First-principles data

formula, functional, remark, static relative permittivity, experiment
fluorite HfO2, GGA-PBEsol, doubtful: two programs disagree under PBEsol, 36.7, "static permittivity 22 (single crystal, 298 K, stabilized with 15% yttria)"